ωB97M-V/SMD//B3LYP-D4 gives the first intermediate (IM1) of the aqueous Zr(OH)<sub>3</sub>-OZr(OH)<sub>3</sub> + HF reaction (Zr–O cleavage, ZrO<sub>2</sub> cluster model) (6 further explicit waters, etchant at 1 mol/L, a path on which the metal first binds the new group; at this point: with the bond whole and a new group other than water on the metal) a Wiberg bond index (WBI) for the Zr-O bond to the departing group of 0.90, an IAO atomic charge at the Zr centre of 1.74 e, an IAO atomic charge on the departing O atom of -0.85 e and a Wiberg bond index (WBI) for the new Zr-F bond of 0.58.
GGA-PBEsol gives zb-GaN:Zn,Sn with Zn on 8.33% and Sn on 8.33% of cation sites (stress-free, Ga<sub>40</sub>Zn<sub>4</sub>Sn<sub>4</sub>N<sub>48</sub> SQS supercell, one configuration) (remark: not checked against measurements) a total energy difference with respect to the wurtzite phase of -2.7 meV per formula unit.
ωB97X-D3(BJ) gives the gas-phase ligand exchange Co(Me-amd)2 + BH3 → CoH(Me-amd) + BH2N(C(CH3)(NCH3))(CH3) (Me-amd: N,N'-dimethylacetamidinate) a length of the new cobalt–hydrogen bond in the first reaction product of 1.59 Å, a first-product Mayer bond order for the newly created Co–H bond of 0.96, a Hirshfeld charge q(Co) in the first product of 0.35 e, an interatomic distance R(B-N) of the newly created bond in the second product of 1.60 Å, a B-N Mayer BO (bond formed, product 2) of 1.62 and a Hirshfeld atomic charge of B in the second reaction product of 0.03 e.
GGA-PBEsol gives Mn/Au(111) (single adatom) (remark: the same calculation in r2SCAN+rVV10 missed its lab check on metal adatoms) an E<sub>b</sub> of the adatom relative to the free atom (negative = bound) of -3.041 eV.
optB88-vdW//rev-vdW-DF2 predicts that the decomposition of SiH<sub>2</sub>Br<sub>2</sub>* into SiH<sub>2</sub>Br* and Br* over the Mo/Si-terminated (110) facet of MoSi<sub>2</sub> in its tetragonal phase (remark: not checked against measurements) has an energy change of the surface reaction, each species adsorbed on its own of -0.25 eV.
RPBE//rev-vdW-DF2 gives Ru(cyclo[CH<sub>2</sub>CHCHCHCHCH]) adsorbed on Ru(10-15) precovered with 13.3 O atoms per nm² (lateral cell area: 1.35 nm²) (remark: the same calculation in rev-vdW-DF2 missed its lab check on clean surfaces; the search may have missed a lower arrangement of the layer) a formation energy E<sub>f</sub> with respect to solid ruthenium and gaseous CH<sub>4</sub> and H<sub>2</sub> of 7.92 eV.
r²SCAN predicts that an O atom (bonded to 4 Zn at 1.99 to 2.03 Å) in a-InZnO (In:Zn = 1:5) (quenched sample no. 3, free of defects) (remark: such values missed their lab check; a learned potential made the glass) has a ¹⁷O QCC (C_Q) of 2.40 MHz and a η (EFG) of 0.73.
LDA gives Y-doped wurtzite AlN with Y on 8.33% of cation sites (uniform switching path through layered-hexagonal, (0001) film, ε<sub>biax</sub> = +3%, one quasirandom Al<sub>44</sub>Y<sub>4</sub>N<sub>48</sub> cell) a ½ΔP on switching, c-axis component of 111.3 μC/cm².
PBEsol on HSE06 geometries gives a defect pair of a silicon-on-hafnium substitution and a lutetium-on-hafnium substitution (SiHf–LuHf) in monoclinic hafnia (charge 0, spin 1/2, about C1 symmetry, nucleus: Hf with 7 O at 2.02 to 2.32 Å, 2.11 Å from the atom with the most spin) (remark: a lower, rearranged state exists; the isotropic part lacks core polarization) a ¹⁷⁷Hf isotropic hyperfine parameter a<sub>iso</sub> of -9.40 MHz and a ¹⁷⁷Hf dipolar HFC A<sub>dip</sub> (A∥ = A<sub>iso</sub> + 2A_dip) of 0.67 MHz.
GGA-PBEsol gives magnesium replacing tantalum at the 71-degree mixed (1/2)⟨111⟩ dislocation in tantalum metal [Im-3m] (b = 1/2⟨111⟩, line direction ⟨111⟩, slip plane (110), defect spacing of 8.5 Å along the line) a Mg nearest-neighbour distance in bulk of 2.88 Å and a Löwdin atomic charge on Mg (bulk) of 1.20 e.
ωB97M-V/SMD//B3LYP-D4 predicts that the Sn–O scission reaction between HCl and a water-solvated tin silicate cluster (SnF<sub>3</sub>-OSi(OH)<sub>3</sub>) (3 more waters included explicitly, 1 mol dm⁻³ etchant with its components already associated, metal first takes up the new ligand) (remark: this method missed its lab check; the metal has fewer neighbors than in many solids, so may react far more easily than its film; the metal may hold too few waters; ωB97M-V's barriers on metals are below measured ones; forms with a further bridge, which can be much lower, were left out) has an in vacuo electronic energy contribution to the free energy of activation at 25 °C of 62.8 kJ/mol, a contribution of implicit solvation to the free energy of activation at 25 °C of -17.9 kJ/mol, a ZPE contribution to ΔG‡ at 25 °C of -2.2 kJ/mol, a thermal enthalpy contribution to the Gibbs free energy of activation at 25 °C of 0.9 kJ/mol and an entropy term (-TΔS) of the free energy barrier at 25 °C of -1.7 kJ/mol.
harmonic transition-state theory on RPBE//rev-vdW-DF2 predicts that the surface reaction SiH<sub>3</sub>CH<sub>3</sub>_ad → SiH<sub>2</sub>CH<sub>3</sub>_ad + H_ad on Si-terminated NbSi<sub>2</sub>(10-12) in the presence of 16.9 coadsorbed Nb per nm² (lateral cell area: 1.53 nm²) (remark: the surface itself rearranges; the layer rearranges into a lower form than its reference; an adsorbed state may be short-lived; the layer is metastable; no saddle, as the path falls straight to the products; may be too fast, as any rise to the separated fragments isn't counted) has a log10 of the backward rate constant in site⁻¹ s⁻¹ at 300 °C and unit coverages of 6.2.
HSE06 ΔSCF on r²SCAN geometries predicts that a defect pair of a phosphorus vacancy and a gallium vacancy (VP–VGa) in zinc-blende gallium(III) phosphide [F-43m] (charge 0, atom: Ga with 3 P at 2.29 to 2.31 Å, 2.9 Å from the defect) (remark: such values missed their lab check, which had only other elements; one k-point can split like atoms by about 0.3 eV) has a Ga 2p core-electron binding energy shift (ΔCEBE) relative to the pristine lattice of 0.81 eV.
r²SCAN molecular dynamics predicts that the recoil ejection of S from the surface of monolayer of MoS2, then modified (S replaced by 2 O: 2.9 per nm²) (1.40 nm² slab at 0 K, S launched at 7.75 eV along the outward normal from 2.17 Å below the top atom, 4 bonds to substrate Mo, single run) has a pull-back force on S at 8.1 fs of 4.08 eV/Å, a pull-back force on S at 17.57 fs of 4.42 eV/Å, a pull-back force on S at 27.66 fs of 2.63 eV/Å, a pull-back force on S at 43.21 fs of 1.22 eV/Å, a pull-back force on S at 61.12 fs of 0.78 eV/Å and a pull-back force on S at 82.12 fs of 0.31 eV/Å.
HISS gives a near-interface hydrogen interstitial in SiO<sub>2</sub>/4H-SiC(11-20) (1.8 Å from interface 1 on the a-SiO<sub>2</sub> side, q = +1: 1 O neighbours, q = -1: 1 O neighbours, E<sub>F</sub> = E<sub>VBM</sub>(4H-SiC), H<sub>2</sub> molecule as reference) (remark: one site in one model; the H stays a proton, with its electrons on the stack's own atoms; not checked against measurements) a formation energy (q = 0) of -0.67 eV and a formation energy (q = -1) of 1.25 eV.
HSE predicts that a NH-decorated O vacancy near the interface of orthorhombic Hf<sub>0.5</sub>Zr<sub>0.5</sub>O<sub>2</sub>(100) on an amorphous SiO<sub>2</sub> layer (offset 0.3 Å from interface no. 1 toward the interior of the orthorhombic Hf<sub>0.5</sub>Zr<sub>0.5</sub>O<sub>2</sub>) (remark: one site in one model; a metastable level; a nearby site is lower; a lower state of another sort isn't counted; includes a wider rearrangement of the stack; its depth differs with its charge; this method missed its lab check) has a trap level E<sub>t</sub>(+2/+1) referenced to E<sub>V</sub> of orthorhombic Hf<sub>0.5</sub>Zr<sub>0.5</sub>O<sub>2</sub> of 2.05 eV.
r²SCAN gives F on O's site next to a vacancy of O in wurtzite BeO [P63mc] (in its lowest form at each charge) (remark: not checked against measurements) a min eig(P<sub>ij</sub>), elastic dipole tensor, q = +1, E<sub>F</sub> − E<sub>VBM</sub> = 0 (positive for expansion) of -3.0 eV, an elastic dipole tensor, middle principal component, q = +1, E<sub>F</sub> at VBM, positive if the defect expands the lattice of -1.8 eV and a largest principal elastic dipole component, q = +1, Fermi level referenced to and set at the VBM (positive sign for lattice dilation) of 5.7 eV.
ωB97M-V/SMD//B3LYP-D4 gives the aqueous cleavage of the Si-O bond of Si(CH3)(OH)2-OSiH3 (a cluster model of a low-k organosilicate) by H2O2 (keeping its O-O bond) (3 further explicit waters, etchant at 1 mol/L, associative path) (remark: this method missed its lab check; in ωB97M-V/SMD it lies below a neighboring minimum, so is no barrier from that side) a G(TS1) − ΣG(isolated reactants) at 25 °C (Si–O bond formation and 2 H transfers) of 96.6 kJ/mol and a ΔG‡(TS2, H transfer) measured from the separated reactants at 25 °C of 97.8 kJ/mol.
ωB97M-V/SMD//B3LYP-D4 with no outer waters predicts that the complexation reaction [GeF<sub>2</sub>(H<sub>2</sub>O)] + F⁻ ⇌ [GeF<sub>3</sub>]⁻ + H<sub>2</sub>O in aqueous solution (remark: this method missed its lab check; the method's mean absolute error on like measurements is 9.3 log units) has a log10 K<sub>assoc</sub> at T = 25 °C of 19.4 and a standard Gibbs energy of reaction (Δ<sub>r</sub>G°) at 25 °C of -110.8 kJ/mol.
ωB97X-D3(BJ) gives gaseous MoO((CH3)3CNH)Cl2 a molecular dipole moment of 5.68 D.
HISS gives a Ga vacancy with added 3 H near the interface of pseudomorphic Al0.25Ga0.75N on GaN(0001) (4.2 Å into the Al0.25Ga0.75N from interface 1, the Ga face, (0001), of GaN against Al0.25Ga0.75N) (remark: one site in one model; the same calculation in HSE06 missed its lab check) a (+1/0) charge transition level above the VBM of GaN of 0.98 eV.
r²SCAN on r²SCAN+rVV10 geometries gives the adsorbed product of the step NMe2* → MeN=CH2* + H* (earlier: NMe2 is adsorbed alone) on bare (0001)-oriented cobalt surface (θ = 1.19 nm⁻²) (remark: the product may have lower forms) a work function with the adsorbate present of 4.03 eV.
CCSD(T)//ωB97X-D3(BJ) gives the gas-phase ion-pair formation e⁻ + Si(nPr)(OMe)3 → Si(OMe)3⁻ + nPr⁺ (rearranged) + e⁻ (remark: not checked against measurements) a thermodynamic energy threshold E<sub>thr</sub> at 0 K of 9.88 eV.
rev-vdW-DF2 with HSE06 band edges predicts that a manganese-on-aluminum substitution (MnAl) in YAl<sub>3</sub>N<sub>4</sub> [Cm] (ordered compound, not a random alloy, Wyckoff site 2a, 4 × N at d<sub>avg</sub> = 1.95 Å, Δμ<sub>i</sub> = 0 for every element i (relative to the pure element)) (remark: not checked against measurements) has a formation energy (E<sub>F</sub> = E<sub>g</sub>/2) of 2.74 eV and a lowest-formation-energy charge state at midgap of 0.00 e.